DFT results

NbWO<sub>4</sub> (space group Cmmm) was studied in r2SCAN+U, where its dE_g/dP equals -18.8 meV/GPa, its calculated change in band gap per unit volumetric strain equals 4.28 eV, its calculated logarithmic volume derivative of the minimum direct bandgap equals 3.98 eV, its relative change in magnetic moment per unit volumetric strain, (dM/M)/(dV/V) equals 0.45 and its bulk modulus B equals 228 GPa.
Within r2SCAN, marcasite-type NaO<sub>2</sub> is found to have a dE_g/dP of -2.7 meV/GPa, a calculated change in band gap per unit volumetric strain of 0.09 eV, a calculated logarithmic volume derivative of the minimum direct bandgap of 0.17 eV, a relative change in magnetic moment per unit volumetric strain, (dM/M)/(dV/V) of 0.20 and a bulk modulus B of 33.6 GPa.
Within r2SCAN, Ag₂TiI₆O₁₈ (space group R-3) is found to have a dE_g/dP of -40.6 meV/GPa, a calculated change in band gap per unit volumetric strain of 1.41 eV, a calculated logarithmic volume derivative of the minimum direct bandgap of 1.46 eV and a bulk modulus B of 34.6 GPa.
La<sub>2</sub>WO<sub>6</sub> (space group P2<sub>1</sub>/c) was studied in r2SCAN, where its dE_g/dP equals -51.6 meV/GPa, its calculated change in band gap per unit volumetric strain equals 2.92 eV, its calculated logarithmic volume derivative of the minimum direct bandgap equals 1.48 eV and its bulk modulus B equals 56.6 GPa.
Within r2SCAN+U, Rb<sub>2</sub>MnO<sub>4</sub> (space group Pnma) is found to have a dE_g/dP of -20.2 meV/GPa, a calculated change in band gap per unit volumetric strain of 0.57 eV, a calculated logarithmic volume derivative of the minimum direct bandgap of 0.57 eV, a relative change in magnetic moment per unit volumetric strain, (dM/M)/(dV/V) of 0.10 and a bulk modulus B of 28.1 GPa.
CaSO3 (space group P21/m) was studied in r2SCAN, where its dE_g/dP equals -9.7 meV/GPa, its calculated change in band gap per unit volumetric strain equals 0.66 eV, its calculated logarithmic volume derivative of the minimum direct bandgap equals 0.70 eV and its bulk modulus B equals 68.7 GPa.
Li<sub>2</sub>RhF<sub>6</sub> (space group P4<sub>2</sub>/mnm) was studied in r2SCAN, where its dE_g/dP equals -8.5 meV/GPa, its calculated change in band gap per unit volumetric strain equals 0.48 eV, its calculated logarithmic volume derivative of the minimum direct bandgap equals 0.45 eV, its relative change in magnetic moment per unit volumetric strain, (dM/M)/(dV/V) equals 0.05 and its bulk modulus B equals 56.8 GPa.
Within r2SCAN, ZrTe3O8 (space group Ia-3) is found to have a dE_g/dP of -11.5 meV/GPa, a calculated change in band gap per unit volumetric strain of 0.36 eV, a calculated logarithmic volume derivative of the minimum direct bandgap of 0.36 eV and a bulk modulus B of 31.5 GPa.